First-principles data

1. low-density non-crystalline InGaZnO4 (mass density 4.75 g/cm³), O atom (bonded to 1 In and 3 Zn; 3.25 Å from the defect) at interstitial H (charge +1; as a hydroxyl; nearest metals In at 2.6 Å, In at 2.6 Å, Zn at 2.8 Å, In at 2.8 Å and Zn at 3.0 Å): r²SCAN (remark: not checked against measurements; a learned potential made the glass; without the cell's charged background, about 0.2 eV higher per unit of positive charge; with the core hole its sign may differ) initial-state oxygen 1s core-electron binding energy minus its mean value in the film without defects 0.14 eV, initial-state O 1s core-level binding energy shift relative to the same atom in the defect-free structure 0.03 eV
2. amorphous In-Ga-Zn oxide (In:Ga:Zn = 1:4:1), O atom (bonded to 3 Ga; 3.81 Å from the defect) at interstitial H (charge -1; as a hydroxyl; nearest metals Ga at 2.4 Å, Zn at 2.5 Å, Zn at 2.5 Å, Ga at 2.8 Å and In at 3.0 Å): r²SCAN (remark: not checked against measurements; a learned potential made the glass; it may ionize in a larger cell; metals trap two of the electrons, and in HSE06 such forms are almost never as stable as charge +1; without the cell's charged background, about 0.2 eV higher per unit of positive charge; with the core hole its sign may differ) initial-state oxygen 1s core-electron binding energy minus its mean value in the film without defects 0.23 eV, initial-state O 1s core-level binding energy shift relative to the same atom in the defect-free structure 0.00 eV
3. a-InZnO (In:Zn = 1:3), O atom (bonded to 4 Zn; 3.34 Å from the defect) (the lower in shift of 2 such) at an O vacancy (charge 0; the missing O was bonded to 1 In and 3 Zn; nearest metals Zn at 1.7 Å, Zn at 1.8 Å, In at 2.0 Å, Zn at 2.4 Å and In at 3.3 Å): r²SCAN (remark: not checked against measurements; a learned potential made the glass; with the core hole its sign may differ) initial-state oxygen 1s core-electron binding energy minus its mean value in the film without defects -0.22 eV, initial-state O 1s core-level binding energy shift relative to the same atom in the defect-free structure -0.05 eV
4. amorphous In-Ga-Zn oxide (In:Ga:Zn = 3:1:1), O atom (bonded to 3 In and 1 Zn; 3.17 Å from the defect) at an O vacancy holding two H (charge 0; as two H on metals; the missing O was bonded to 1 In and 3 Zn; nearest metals Zn at 1.9 Å, Zn at 2.1 Å, In at 2.1 Å, Zn at 2.8 Å and Zn at 3.3 Å): r²SCAN (remark: not checked against measurements; a learned potential made the glass; with the core hole its sign may differ) initial-state oxygen 1s core-electron binding energy minus its mean value in the film without defects -0.08 eV, initial-state O 1s core-level binding energy shift relative to the same atom in the defect-free structure -0.05 eV
5. a-InGaO (In:Ga = 3:1), O atom (bonded to 4 In; 3.21 Å from the defect) at an O vacancy (charge 0; the missing O was bonded to 4 In; nearest metals In at 1.9 Å, In at 2.1 Å, In at 2.3 Å, In at 3.0 Å and Ga at 3.2 Å): r²SCAN (remark: not checked against measurements; a learned potential made the glass; it may ionize in a larger cell; with the core hole its sign may differ) initial-state oxygen 1s core-electron binding energy minus its mean value in the film without defects 0.08 eV, initial-state O 1s core-level binding energy shift relative to the same atom in the defect-free structure -0.11 eV
6. amorphous In-Zn oxide (In:Zn = 1:1), O atom (of a hydroxyl; neighbours In at 2.15 Å (which has 6 O), In at 2.24 Å (5 O), In at 2.36 Å (6 O); H at 1.065 Å; 1.06 Å from the defect) at interstitial H (charge +1; as a hydroxyl; nearest metals In at 2.6 Å, In at 2.6 Å, In at 2.7 Å, In at 2.8 Å and In at 2.8 Å): r²SCAN (remark: not checked against measurements; a learned potential made the glass; includes a lasting rearrangement of the glass; without the cell's charged background, about 0.2 eV higher per unit of positive charge; with the core hole its sign may differ) initial-state oxygen 1s core-electron binding energy minus its mean value in the film without defects 0.76 eV, initial-state O 1s core-level binding energy shift relative to the same atom in the defect-free structure 0.42 eV
7. amorphous In-Ga oxide (In:Ga = 1:5), O atom (bonded to 3 Ga; 3.00 Å from the defect) at an O vacancy holding one H (charge +1; as H on metal; the missing O was bonded to 1 In and 2 Ga; nearest metals Ga at 1.8 Å, In at 2.2 Å, Ga at 2.3 Å, Ga at 3.4 Å and Ga at 3.7 Å): r²SCAN (remark: not checked against measurements; a learned potential made the glass; without the cell's charged background, about 0.2 eV higher per unit of positive charge; with the core hole its sign may differ) initial-state oxygen 1s core-electron binding energy minus its mean value in the film without defects -0.10 eV, initial-state O 1s core-level binding energy shift relative to the same atom in the defect-free structure 0.15 eV
8. a-InGaO (In:Ga = 2:1), O atom (bonded to 1 In and 2 Ga; 3.87 Å from the defect) at interstitial H (charge -1; as a hydroxyl; nearest metals In at 2.5 Å, Ga at 2.5 Å, In at 2.6 Å, In at 2.6 Å and In at 2.9 Å): r²SCAN (remark: not checked against measurements; a learned potential made the glass; it may ionize in a larger cell; metals trap two of the electrons, and in HSE06 such forms are almost never as stable as charge +1; includes a lasting rearrangement of the glass; without the cell's charged background, about 0.2 eV higher per unit of positive charge; with the core hole its sign may differ) initial-state oxygen 1s core-electron binding energy minus its mean value in the film without defects 0.13 eV, initial-state O 1s core-level binding energy shift relative to the same atom in the defect-free structure 0.05 eV
9. a-InZnO (In:Zn = 2:1), O atom (bonded to 4 In; 3.67 Å from the defect) at interstitial H (charge +1; as a hydroxyl; nearest metals Zn at 2.7 Å, In at 2.7 Å, In at 2.9 Å, Zn at 3.0 Å and In at 3.2 Å): r²SCAN (remark: not checked against measurements; a learned potential made the glass; without the cell's charged background, about 0.2 eV higher per unit of positive charge; with the core hole its sign may differ) initial-state oxygen 1s core-electron binding energy minus its mean value in the film without defects 0.01 eV, initial-state O 1s core-level binding energy shift relative to the same atom in the defect-free structure 0.20 eV
10. amorphous In-Ga-Zn-O (In:Ga:Zn = 2:2:1), O atom (bonded to 1 In, 2 Ga and 1 Zn; 3.52 Å from the defect) at interstitial H (charge +1; as a hydroxyl; nearest metals Ga at 2.4 Å, Zn at 2.6 Å, In at 2.7 Å, Ga at 2.8 Å and In at 2.9 Å): r²SCAN (remark: not checked against measurements; a learned potential made the glass; without the cell's charged background, about 0.2 eV higher per unit of positive charge; with the core hole its sign may differ) initial-state oxygen 1s core-electron binding energy minus its mean value in the film without defects 0.24 eV, initial-state O 1s core-level binding energy shift relative to the same atom in the defect-free structure -0.05 eV
11. orthorhombic Hf0.5Zr0.5O2 between W(001) electrodes, model's only O atom bonded to three Zr and one W in the orthorhombic Hf0.5Zr0.5O2 in a stack: PBEsol on r2SCAN geometries (remark: atoms' shifts narrowly missed their lab check; one small model of the interface; the shift's zero is unsure by a few tenths of an eV) initial-state O 1s binding-energy shift (relative to the mean line 3 to 5.5 Å from the metal in the orthorhombic Hf0.5Zr0.5O2) 0.45 eV
12. amorphous In-Ga-Zn-O (In:Ga:Zn = 1:3:6), O atom (bonded to 2 Ga and 1 Zn; 3.90 Å from the defect) at interstitial H (charge +1; as a hydroxyl; nearest metals Ga at 2.4 Å, Zn at 2.4 Å, Zn at 2.6 Å, Ga at 3.2 Å and Zn at 3.4 Å): r²SCAN (remark: not checked against measurements; a learned potential made the glass; without the cell's charged background, about 0.2 eV higher per unit of positive charge; with the core hole its sign may differ) initial-state oxygen 1s core-electron binding energy minus its mean value in the film without defects 0.17 eV, initial-state O 1s core-level binding energy shift relative to the same atom in the defect-free structure 0.17 eV
13. amorphous In-Ga-Zn-O (In:Ga:Zn = 1:1:2), O atom (bonded to 1 In and 2 Zn; 2.73 Å from the defect) at interstitial H (charge -1; as H on metal; nearest metals Ga at 1.6 Å, Zn at 2.1 Å, Ga at 2.6 Å, Zn at 2.7 Å and Ga at 3.1 Å): r²SCAN (remark: not checked against measurements; a learned potential made the glass; usually not the lowest form at this charge; without the cell's charged background, about 0.2 eV higher per unit of positive charge; with the core hole its sign may differ) initial-state oxygen 1s core-electron binding energy minus its mean value in the film without defects -0.42 eV, initial-state O 1s core-level binding energy shift relative to the same atom in the defect-free structure -0.32 eV
14. amorphous In-Ga-Zn-O (In:Ga:Zn = 10:1:1), O atom (bonded to 3 In; to 3 In and 1 Zn without the defect; 2.76 Å from the defect) at an O vacancy holding one H (charge +1; as H on metal; the missing O was bonded to 3 In; nearest metals In at 2.0 Å, In at 2.3 Å, In at 2.4 Å, In at 3.1 Å and In at 3.6 Å): r²SCAN (remark: not checked against measurements; a learned potential made the glass; without the cell's charged background, about 0.2 eV higher per unit of positive charge; with the core hole its sign may differ) initial-state oxygen 1s core-electron binding energy minus its mean value in the film without defects 0.04 eV, initial-state O 1s core-level binding energy shift relative to the same atom in the defect-free structure -0.22 eV
15. amorphous Ga-Zn oxide (Ga:Zn = 1:5), O atom (bonded to 1 Ga and 3 Zn; 3.51 Å from the defect) at an O vacancy (charge 0; the missing O was bonded to 1 Ga and 2 Zn; nearest metals Ga at 1.6 Å, Zn at 1.7 Å, Zn at 2.4 Å, Zn at 2.8 Å and Zn at 2.8 Å): r²SCAN (remark: not checked against measurements; a learned potential made the glass; with the core hole its sign may differ) initial-state oxygen 1s core-electron binding energy minus its mean value in the film without defects 0.75 eV, initial-state O 1s core-level binding energy shift relative to the same atom in the defect-free structure 0.21 eV
16. amorphous In-Ga-Zn-O (In:Ga:Zn = 2:1:3), O atom (bonded to 1 Ga and 2 Zn; to 2 Ga and 2 Zn without the defect; 2.14 Å from the defect) at an O vacancy (charge +2; the missing O was bonded to 1 In, 1 Ga and 2 Zn; nearest metals Zn at 2.1 Å, Zn at 2.1 Å, In at 2.4 Å, Ga at 2.6 Å and In at 3.0 Å): r²SCAN (remark: not checked against measurements; a learned potential made the glass; without the cell's charged background, about 0.2 eV higher per unit of positive charge; with the core hole its sign may differ) initial-state oxygen 1s core-electron binding energy minus its mean value in the film without defects 0.17 eV, initial-state O 1s core-level binding energy shift relative to the same atom in the defect-free structure -0.27 eV